Simulation summary

Crystal	Space group	System	Theory	Remark	Result
clean Pt(111)	-	inhibitor layer of acetylacetone (enol) (bound by Hacac → C5H7O2* + ½ H2), supercell area of 1.67 nm²	RPBE//r2SCAN+rVV10	r2SCAN+rVV10 missed its lab check on layers' densities and losses; the first product reacted further	differential adsorption reaction energy per molecule, 0 → 0.6 molecules/nm² (negative = exothermic) 0.50 eV; differential adsorption reaction energy per molecule, 0.6 → 1.2 molecules/nm² (negative = exothermic) 0.60 eV; differential adsorption reaction energy per molecule, 1.2 → 1.8 molecules/nm² (negative = exothermic) 0.73 eV; differential adsorption reaction energy per molecule, 1.8 → 2.4 molecules/nm² (negative = exothermic) 1.33 eV; differential adsorption reaction energy per molecule, 2.4 → 3 molecules/nm² (negative = exothermic) 1.59 eV
H⁺ release from [Rh(H$_2$O)$_6$]³⁺ to form [Rh(OH)(H$_2$O)$_5$]²⁺ in aqueous solution	-	-	r2SCAN-D4/SMD//B3LYP-D4 with 12 explicit outer waters	the same calculation in ωB97M-V/SMD missed its lab check; the method's mean absolute error on like measurements is 2.6 log units	acid ionization constant (pK_a) at 25 °C -1.4
bond scission in Ta(NH$_2$)F$_4$* to give TaF$_4$* and NH$_2$* on the N-terminated ε-TaN(10-11) slab	-	-	optB88-vdW//rev-vdW-DF2	this method puts whole depositions too far uphill	ΔE$_r$ (each adsorbed species calculated separately) -0.73 eV
CHF2 adsorbed on Rh(111)	-	-	rev-vdW-DF2	-	d$_{min}$(C–Rh), adsorbate C to surface Rh 2.04 angstrom; longest fluorine-carbon bond length in the adsorbate 1.39 angstrom; d(C–H) in the adsorbate 1.10 angstrom
gas-phase dissociative ionization e⁻ + Hthd → (CH3)3CC(OH)CHCO + tBu⁺ + 2 e⁻	-	parent molecule: 2,2,6,6-tetramethyl-3,5-heptanedione (enol)	r2SCAN-D4//ωB97X-D3(BJ)	-	thermochemical threshold at 0 K 10.01 eV
gas-phase reaction CH3C(CH2)CH3 → CH3CCH2 + CH3	-	-	optB88-vdW//PBE0-D3(BJ)	not checked against measurements	reaction enthalpy at 298 K 395.7 kJ mol⁻¹
w-AlN:Gd with Gd at 8.33% of cation sites	-	(0001) film, -1% biaxial strain, one Al$_{44}$Gd$_4$N$_{48}$ SQS	HSE06 on r2SCAN+rVV10 geometries	this method missed its lab check; 4f levels left out	calculated VBM–CBM gap (counting any defect levels) 4.90 eV
(2×1)-reconstructed Si(100) surface with each dimer atom capped by one H	-	C atom (in C5H3F6O2; bonded to H and 2 C) of reacted hexafluoroacetylacetone (enol) (turned into C5H3F6O2 (with H from the slab, on Si)), areal coverage of 0.85 per square nanometer	r2SCAN ΔSCF on r2SCAN+rVV10 geometries	not checked against measurements; other products may be lower	ΔBE(C 1s) vs. C bonded to H and 2 C in Hhfac(g) -2.32 eV; initial-state part of the C 1s shift (relative to C bonded to H and 2 C in gaseous Hhfac) -0.95 eV; final-state (screening) part of the C 1s shift (relative to C bonded to H and 2 C in gaseous Hhfac) -1.37 eV
the gas-phase dissociation ReO2(NMe2) → ReO(NMe2) + O	-	-	CCSD(T)//ωB97X-D3(BJ)	not checked against measurements; some of this molecule's thresholds have a large triples correction	bond strength (BDE, 0 K) 7.36 eV
unsupported (111) nanosheet comprising 5 cationic layers of orthorhombic Pca21-HfO$_2$	-	c as the polar axis, negative surface decorated with H⁺ and positive surface with OH⁻, 3 of each per 1×2 cell of area 90 Å²	r2SCAN+rVV10	not checked against measurements	relative polar displacement (film center/bulk, along P$_{bulk}$) 123 %; in-plane polar displacement of cations relative to anions at the film centre (magnitude) 0.263 angstrom; polar displacement of cations relative to anions at the film center, toward the positive surface 0.239 angstrom
gas-phase reaction SnH3(nPr) → SnH4 + propene	-	-	ωB97M(2)//PBE0-D3(BJ)	not checked against measurements	enthalpy of activation, ΔH‡, at T = 298 K for one step 336.6 kJ mol⁻¹
the reaction Ti(N(CH3)2)4(g) + 2 SiH2Cl2(g) → TiSi2(s) + 4 CH3NCH2(g) + 2 H2(g) + 4 HCl(g)	-	-	CCSD(T) with measured sublimation enthalpies and rev-vdW-DF2's formation energy of the solid	-	ΔH$_{rxn}$(298 K) 6.85 eV
4H-SiC	P63mc	As on Si's site next to interstitial N, 4H polytype, charge +1, spin 1/2, on the quasi-cubic site of Si, about C1 symmetry, nucleus: C with 1 N at 1.35 Å, 1 Si at 1.80 Å and 1 As at 1.84 Å, with the most spin	r2SCAN on HSE06 geometries	in a test radical the isotropic part was over 25% off the all-electron value	isotropic ¹³C hyperfine coupling constant 128 MHz; dipolar part of the ¹³C hyperfine interaction, (A∥ − A$_{iso}$)/2 68.9 MHz
the aqueous cleavage of the W-O bond of WO2(OH)-OWO2OH (a cluster model of WO3) by HF	-	3 further explicit waters, etchant at 1 mol/L, a path on which the metal first binds the new group	PBE0-D3(BJ)/SMD//B3LYP-D4	this method missed its lab check; the metal has fewer neighbors than in many solids, so may react far more easily than its film; the metal may hold too few waters; ωB97M-V's barriers on metals are below measured ones; forms with a further bridge, which can be much lower, were left out	largest free energy barrier at 25 °C measured from the reactants or any preceding minimum 41.4 kJ mol⁻¹; common logarithm of the transition-state theory (TST) rate per bond per second in 1 molar etchant at 25 °C 5.5
bare (100) face of TiN	-	MoO2Cl2 adsorbed on a full inhibitor layer of 1-hexyne (bound by BuCCH → C6H9* + ½ H2; 5.6 per nm²), supercell area of 1.78 nm²	transition-state theory on r2SCAN+rVV10	not checked against measurements; with estimated vibrations	log10 of the rate coefficient for molecular desorption in s⁻¹ at 250 °C 12.8
SiO2 on Si(001) under 1.5% biaxial tension	-	model's only Si atom bonded to two Si, one H and one O in the Si in a stack	PBEsol on HSE06 geometries	atoms' shifts narrowly missed their lab check; one small model of the interface; the frozen core made Si's shifts 12% too large in test molecules	initial-state Si 2p binding-energy shift (relative to the mean line inside the Si) 0.20 eV
wurtzite Ga0.75Sc0.25N with Gd on 4.17% of the cation sites	-	stress-free, one quasi-random Ga34Sc12Gd2N48 cell	r2SCAN+rVV10	not checked against measurements	piezoelectrically stiffened longitudinal sound velocity along the c axis 7.03 km s⁻¹
Mo/N-terminated β-Mo$_2$N(001) with adsorbed MoO(H$_2$O)(NH$_2$)	-	-	RPBE//rev-vdW-DF2	the same calculation in rev-vdW-DF2 missed its lab check	formation energy ΔE$_f$ with respect to solid molybdenum and gaseous NH$_3$, H$_2$O and H$_2$ -1.33 eV
Al(C$_2$H$_5$)F$_2$(ads) → AlF$_2$(ads) + C$_2$H$_5$(ads) on Al$_3$Ti(110) with Al termination	-	-	harmonic transition-state theory on rev-vdW-DF2	this method missed its lab check on barriers	log10 of the rate constant of the forward reaction in s⁻¹ at 200 °C 7.3; log10 of the rate constant of the forward reaction in s⁻¹ at 300 °C 8.2; log10 of the rate constant of the forward reaction in s⁻¹ at 400 °C 8.9; log10 k$_b$ (s⁻¹ per site, unit coverages) at 300 °C 11.9; log10 of the reaction probability per gas-surface collision at 300 °C 0.0
amorphous In$_2$O$_3$ (a-In$_2$O$_3$)	-	12 O atoms (those within 4 Å of the defect) at an O vacancy holding one H (charge +1; as H on metal; the missing O was bonded to 3 In; nearest metals In at 2.1 Å, In at 2.3 Å, In at 3.1 Å, In at 3.7 Å and In at 3.9 Å)	r2SCAN	not checked against measurements; a learned potential made the glass; includes a lasting rearrangement of the glass; without the cell's charged background, about 0.2 eV higher per unit of positive charge	mean O 1s ΔBE (initial state, same atoms, defective minus defect-free) -0.03 eV
pair of neutral Na and W atoms in vacuum	-	lowest-energy electronic state found	scalar-relativistic r2SCAN	-	energy of the highest occupied orbital at an internuclear distance of 1.2 Å -2.87 eV; energy of the highest occupied orbital at an internuclear distance of 1.3 Å -2.60 eV; energy of the highest occupied orbital at an internuclear distance of 1.4 Å -2.52 eV; energy of the highest occupied orbital at an internuclear distance of 1.5 Å -2.77 eV; energy of the highest occupied orbital at an internuclear distance of 1.6 Å -3.15 eV; energy of the highest occupied orbital at an internuclear distance of 1.8 Å -3.81 eV
the reaction Mo(cyclo[CCHCHCHCH])(Cp)* → Mo(Cp)* + cyclo[CCHCHCHCH]* on Si-terminated Mo3Si(110)	-	-	rev-vdW-DF2	this method missed its lab check	E$_a$ from the adsorbed reactant 0.96 eV
Ni vacancy on Ni/Si-terminated δ-Ni2Si(001)	-	without reconstruction, thermodynamically most stable termination	RPBE	not checked against measurements; a lower form of the defect may exist; this ideal face wouldn't be stable in equilibrium	effective formation energy at 300 °C relative to the stoichiometric bulk crystal 0.42 eV
hexagonal Ru	P6$_3$/mmc	P randomly substituted for Ru, mean over directions with stationary atoms, 6.2 defects for every 100 sites of the host lattice	r2SCAN + Kubo-Greenwood on PBEsol geometries	not checked against measurements	residual electrical resistivity 52.5 μΩ·cm; residual electrical resistivity normalized by defect concentration 8.4 μΩ cm per % of sites